Computed values

| Compound | System | Theory | Remark | BE(Hf 4f7/2) − BE(Hf 4f7/2, Hf bonded to 4 N in gaseous Hf(NMe2)4) [eV] |
|---|---|---|---|---|
| surface-hydroxylated m-HfO₂(1̄11) (2.3 OH_t and 2.3 OH_br per nm²) | Hf atom (in C2H6HfN; bonded to N, and to 4 O of the surface) of the adsorbed product of the step O-H* + (O)2Hf(NMe2)2* → (O)3Hf(NMe2)* + HNMe2 (earlier: Hf(NMe2)4 binds at O-H and loses NMe2 as HNMe2, then the grafted group loses NMe2 as HNMe2 to another O-H), surface coverage 0.76 nm⁻² | HSE06 ΔSCF on r2SCAN+rVV10 geometries | not checked against measurements; the product may have lower forms; less sure for a transition metal in a compound | 0.01 |